{"compound": "gas-phase dissociation InCl2(SMe)⁺ → InCl(SMe)⁺ + Cl", "method": "ωB97M-V//ωB97X-D3(BJ)", "remark": "not checked against measurements", "ΔE_diss(0 K) [eV]": 1.98}
{"compound": "alpha-quartz SiO2", "space_group": "P3221", "system": "Mg on Si's site next to interstitial H, charge -1, C1 symmetry", "method": "r2SCAN", "defect bond length d_H-O from a single-k-point calculation in the 72-site supercell [Å]": 0.974, "H···O distance from the defect's H to the nearest acceptor it faces (72-site supercell, single k-point) [Å]": 2.318, "total magnetic moment (spin contribution) [μB]": 0}
{"compound": "otherwise H-covered Si(110)", "system": "band of the symmetric C-H stretch of CH3 bonded to Si (one mode per cell) at the reacting site before the step SiH2CH3* → SiH* + CH4(g) (at two bonded surface atoms (Si-SiH2CH3 and Si-H)), 1.3 nm² cell", "method": "rev-vdW-DF2", "mean bond distance of the stretching bonds [Å]": 1.102}
{"compound": "baddeleyite-type HfO2", "system": "Si_Hf, charge 0, atom: O with 1 Si at 1.64 Å and 2 Hf at 2.07 to 2.17 Å, 1.6 Å from the defect", "method": "PBEsol ΔSCF on r²SCAN geometries", "remark": "such values missed their lab check", "ΔEB(O 1s) relative to the same site in the perfect lattice [eV]": 1.00, "O 1s core-level binding energy shift relative to the average over O sites in the perfect crystal [eV]": 0.77}
{"compound": "F segregant at the Σ3 (111)[1-10] STGB in bcc Mo", "system": "one solute atom per 0.69 nm²", "method": "PBEsol", "remark": "the same calculation in r2SCAN missed its lab check", "lowest segregation energy, referenced to a substitutional site in bulk Mo (negative values favour segregation) [eV]": -2.26}
{"compound": "fluorinated anatase TiO2(101), with 5.2 terminal F and 5.2 bridging F per nm²", "method": "r²SCAN on r²SCAN+rVV10 geometries", "high-frequency dielectric constant along the surface normal at the centre of a thin slab": 6.1}
{"compound": "gaseous MnH(CO)3", "system": "name: tricarbonylhydridomanganese", "method": "binary-encounter-Bethe (BEB) theory on Hartree-Fock orbitals with an ωB97M-V threshold", "remark": "not checked against measurements; Hartree-Fock's electronic state may differ from DFT's; a ground state's spin is unsure", "total electron-impact ionization cross section Q_ion(50 eV) [Å²]": 9.57, "total electron-impact ionization cross section Q_ion(70 eV) [Å²]": 10.8, "total electron-impact ionization cross section Q_ion(100 eV) [Å²]": 11.1, "total electron-impact ionization cross section Q_ion(200 eV) [Å²]": 9.75, "total electron-impact ionization cross section Q_ion(500 eV) [Å²]": 6.24, "total electron-impact ionization cross section Q_ion(1000 eV) [Å²]": 3.93}
{"compound": "amorphous oxide of In and Zn in the atomic ratio 1:3", "system": "O atom (bonded to 2 In and 2 Zn at 2.05 to 2.24 Å), defect-free, quenched sample 3", "method": "r²SCAN with semicore states", "remark": "such values missed their lab check; a learned potential made the glass", "oxygen-17 quadrupolar coupling C_Q [MHz]": 3.04}
{"compound": "the reaction Ru(cyclo[C(CHCH3)CHCHCHCHCH])(CH2CHCHCH2)* → Ru(CH2CHCHCH2)* + cyclo[C(CHCH3)CHCHCHCHCH]* on Ru(0001)", "method": "rev-vdW-DF2", "remark": "this method missed its lab check; the saddle has no imaginary mode on a rigid slab; the barrier may be too low, as DFT didn't follow the whole path", "barrier height from the adsorbed reactant to the transition state [eV]": 0.44}
{"compound": "GaAs", "system": "B_Ga-Va_Ga associate, charge -3, Cs symmetry, local vibrational mode: the highest of 3", "method": "PBEsol at r²SCAN's lattice", "harmonic wavenumber for a supercell of 64 lattice sites with single-k-point sampling [cm-1]": 546}
{"compound": "elementary step RhO(hfac)* → hfac* + RhO* over Rh(111)", "system": "hfac: hexafluoroacetylacetonate", "method": "harmonic transition-state theory on RPBE//rev-vdW-DF2", "log10 of the rate constant of the forward reaction in s⁻¹ at 200 °C": 3.5, "log10 of the rate constant of the forward reaction in s⁻¹ at 300 °C": 5.1, "log10 of the rate constant of the forward reaction in s⁻¹ at 400 °C": 6.3, "log10 kb (s⁻¹ per site, unit coverages) at 300 °C": 10.6}
{"compound": "amorphous indium gallium zinc oxide with an atomic ratio of In:Ga:Zn = 4:2:3", "system": "O atom (bonded to 2 Ga and 1 Zn; 3.89 Å from the defect) at interstitial H (charge -1; as H on metal; nearest metals In at 1.8 Å, In at 2.0 Å, Ga at 2.1 Å, In at 2.6 Å and In at 3.5 Å)", "method": "r2SCAN", "remark": "such values missed their lab check; a learned potential made the glass; usually not the lowest form at this charge", "oxygen-17 quadrupolar coupling C_Q [MHz]": 3.88, "asymmetry parameter of the nuclear quadrupole interaction": 0.81}